According to BLYP, the (001) surface of TiNiGe (space group Pnma) (14.1 Å film) (remark: doubtful: it includes the strain energy of another functional's geometry) has a surface energy of 1.66 J/m².
According to PBEsol, FeMnSSe(11-20) (space group No. 160) (3.5 Å thick film) has a surface energy of 0.44 J/m².
At the PET-OMAD-S (machine-learned potential) level, ClHg2P3(001) (space group No. 15) (3.7 Å thick film) shows a surface energy of 0.36 J/m².
At the PBEsol level, CdSeTeZn(11-20) (space group No. 156) (4.3 Å thick film) shows a surface energy of 0.17 J/m².
According to rSCAN, Cu2LaSi2(100) (space group No. 139) (6.2 Å thick film) (remark: doubtful: it includes the strain energy of another functional's geometry) has a surface energy of 1.53 J/m².
At the PET-OMAD-S (machine-learned potential) level, CaSe4Zn3(010) (space group No. 38) (10.1 Å thick film) shows a surface energy of 0.98 J/m².
At the LDA level, the (111) surface of Co (space group Fm-3m) (16.0 Å film) (remark: doubtful: it includes the strain energy of another functional's geometry) shows a surface energy of 2.64 J/m². In experiments on Co (Fm-3m), the mean surface energy is 2.282 J/m² (high temperature, near melting point).
At the PBEsol level, the (001) surface of OsGa3 (space group P42/mnm) (16.9 Å film) shows a surface energy of 2.13 J/m².
According to r²SCAN, A7 antimony(0001) (14.7 Å thick film) has a surface energy of 0.16 J/m².
At the PET-OMat-S (machine-learned potential) level, ordered In0.8Ga0.2P(11-20) (space group No. 160) (4.1 Å thick film) shows a surface energy of 0.46 J/m².
At the PET-OMAD-S (machine-learned potential) level, the (0001) surface of hcp Mn (space group P63/mmc) (16.1 Å film) shows a surface energy of 3.11 J/m².
At the LDA level, the (001) surface of C49 TiSi2 (space group Cmcm) (3.6 Å film) (remark: doubtful: it includes the strain energy of another functional's geometry) shows a surface energy of 2.04 J/m².
According to revPBE, the (10-10) surface of IrCuAl2 (space group P63mc) (7.2 Å film) (remark: doubtful: it includes the strain energy of another functional's geometry) has a surface energy of 1.75 J/m².
At the MACE-MPA-0 (machine-learned potential) level, the (110) surface plane of titanium orthosilicate (TiSiO4) (space group No. 109) (8.8 Å thick film) shows a surface energy of 0.70 J/m².
According to PW91, rutile magnesium fluoride(001) (space group No. 136) (4.5 Å thick film) (remark: doubtful: it includes the strain energy of another functional's geometry) has a surface energy of 1.03 J/m².
At the PBE level, the (10-10) surface plane of lithium hexafluorohafnate (Li2HfF6) (space group No. 162) (4.3 Å thick film) (remark: doubtful: it includes the strain energy of another functional's geometry) shows a surface energy of 0.32 J/m².